Calculated properties

When ZrNbMoCu (F-43m, no. 216) (on the lattice of ZrNbMoIr) is calculated with r²SCAN, the electronic DOS in a window of about ±0.2 eV centered on the Fermi energy is 0.858 states/eV per atom, the Fermi-surface average of vF is 3.894 10⁵ m/s, the intraband plasma frequency ωp (isotropic average) is 4.760 eV and the direction-averaged resistivity scaling figure of merit (ρ0λ) is 9.401 10⁻¹⁶ Ω m².
When PdAu3 (I4/mmm, no. 139) is calculated with SCAN, the electronic DOS in a window of about ±0.2 eV centered on the Fermi energy is 0.296 states/eV per atom and the ΔE (vs. Pmm2 phase) is -39.05 meV/atom.
We ran r²SCAN on LaPd2GeSi (I4mm, no. 107) (on the lattice of LaCu2GeSi) and found that its electronic DOS in a window of about ±0.2 eV centered on the Fermi energy is 0.512 states/eV per atom.
We ran GGA-PBEsol on FeSi-type manganese monosilicide (+2.25% biaxial strain in the (001) plane, other dimensions held) and found that its electronic DOS in a window of about ±0.2 eV centered on the Fermi energy is 0.659 states/eV per atom, its spin polarization around the Fermi energy is -47.09 %, its maximum spin magnetic moment on a single atom is 1.012 μ_B, its energy difference ΔE with respect to the unstrained lattice is 17.87 meV/atom and its average in-plane stress (tensile positive) is 10.93 GPa. Experimentally, unstrained MnSi (B20, P213) has an ordered moment of 0.4 μB (for Mn, approximate, low-temperature helical phase).
When Y3AgAl3Si2 (P-62m, no. 189) is calculated with HSE (remark: doubtful), the electronic DOS in a window of about ±0.2 eV centered on the Fermi energy is 0.408 states/eV per atom.
We ran TM on Mo2Ru4AgAl (R-3m) (-3.6% uniaxial strain along [0001], other dimensions held) and found that its electronic DOS in a window of about ±0.2 eV centered on the Fermi energy is 0.315 states/eV per atom, its energy difference ΔE with respect to the unstrained lattice is 28.44 meV/atom and its longitudinal stress in uniaxial tension (+) or compression (−) is -18.29 GPa.
We ran HSE on MgYPt2 (Fm-3m, no. 225) and found that its electronic DOS in a window of about ±0.2 eV centered on the Fermi energy is 0.424 states/eV per atom and its Fermi-surface average of vF is 9.114 10⁵ m/s.
When ZrPtIn (P63/mmc, no. 194) is calculated with GGA-PBEsol, the electronic DOS in a window of about ±0.2 eV centered on the Fermi energy is 0.452 states/eV per atom, the shear modulus (VRH average) is 40.93 GPa, the VRH Young's modulus is 112.5 GPa, the c11 is 217.9 GPa, the c12 is 166.1 GPa and the c13 is 88.13 GPa.
When Ta3TiW2C3 (P3m1, no. 156) is calculated with optB86b-vdW, the electronic DOS in a window of about ±0.2 eV centered on the Fermi energy is 0.490 states/eV per atom.
When TiNbCoSi2 (I-4m2, no. 119) (at 5 GPa) is calculated with LDA, the electronic DOS in a window of about ±0.2 eV centered on the Fermi energy is 1.070 states/eV per atom, the spin polarization around the Fermi energy is 7.41 % and the maximum spin magnetic moment on a single atom is 0.825 μ_B.
We ran r²SCAN on ZrPtPd2 (P4/mmm, no. 123) (remark: doubtful: the average over energy may be far from the value at the Fermi level itself, and can even change the other way) and found that its electronic DOS in a window of about ±0.2 eV centered on the Fermi energy is 0.267 states/eV per atom and its Fermi-surface average of vF is 3.063 10⁵ m/s.
When GeSi3C3Sn (Amm2, no. 38) is calculated with SCAN, the electronic DOS in a window of about ±0.2 eV centered on the Fermi energy is 0.081 states/eV per atom.
When NiSn4 (I4/mmm) (+2.4% biaxial strain in the (001) plane, other dimensions held) is calculated with HSE, the electronic DOS in a window of about ±0.2 eV centered on the Fermi energy is 0.432 states/eV per atom, the energy difference ΔE with respect to the unstrained lattice is 13.65 meV/atom and the average in-plane stress (tensile positive) is 3.598 GPa.
When BaHf2As2 (I4/mmm, no. 139) is calculated with LDA, the electronic DOS in a window of about ±0.2 eV centered on the Fermi energy is 0.779 states/eV per atom.
When LaRh2In2B (P4/mmm, no. 123) (on the lattice of LaCo2In2B) is calculated with vdW-DF-cx, the electronic DOS in a window of about ±0.2 eV centered on the Fermi energy is 0.830 states/eV per atom.
We ran SCAN on PtAg3 (Pm-3m) (at 4 GPa) (remark: doubtful) and found that its electronic DOS in a window of about ±0.2 eV centered on the Fermi energy is 0.265 states/eV per atom.
When CaCdSi (P4/nmm, no. 129) is calculated with vdW-DF3-opt1, the electronic DOS in a window of about ±0.2 eV centered on the Fermi energy is 0.216 states/eV per atom.
We ran GGA-PBEsol on LaPt2Cu2 (P4/mmm, no. 123) and found that its electronic DOS in a window of about ±0.2 eV centered on the Fermi energy is 0.413 states/eV per atom, its shear modulus (VRH average) is 34.43 GPa, its VRH Young's modulus is 95.07 GPa, its c11 is 189.5 GPa, its c12 is 63.84 GPa and its c13 is 130.8 GPa.
We ran MGGAC on Ta3Pd2Zn (P4mm, no. 99) (on the lattice of Zr3Pd2Zn) and found that its electronic DOS in a window of about ±0.2 eV centered on the Fermi energy is 0.664 states/eV per atom.
We ran rev-vdW-DF2 on NiCuSb2 (P-3m1) (+2% biaxial strain in the (11-20) plane) and found that its electronic DOS in a window of about ±0.2 eV centered on the Fermi energy is 0.415 states/eV per atom, its Fermi-surface average of vF is 6.854 10⁵ m/s, its energy difference ΔE with respect to the unstrained lattice is 6.145 meV/atom and its average in-plane stress (tensile positive) is 2.478 GPa.
We ran LDA on CaMnRhP2 (I-4m2, no. 119) (+1% uniaxial strain along [100]) and found that its electronic DOS in a window of about ±0.2 eV centered on the Fermi energy is 0.428 states/eV per atom, its energy difference ΔE with respect to the unstrained lattice is 1.113 meV/atom and its longitudinal stress in uniaxial tension (+) or compression (−) is 2.470 GPa.
When Ca2Pt2Ga (Immm, no. 71) (on the lattice of Ca2Pt2Sn) is calculated with TPSS, the electronic DOS in a window of about ±0.2 eV centered on the Fermi energy is 0.457 states/eV per atom.
When Au2SnSb (R-3m, no. 166) is calculated with MS-PBEl, the electronic DOS in a window of about ±0.2 eV centered on the Fermi energy is 0.452 states/eV per atom and the Fermi-surface average of vF is 10.39 10⁵ m/s.
When ScZr2 (I4/mmm) is calculated with HSE, the electronic DOS in a window of about ±0.2 eV centered on the Fermi energy is 1.292 states/eV per atom.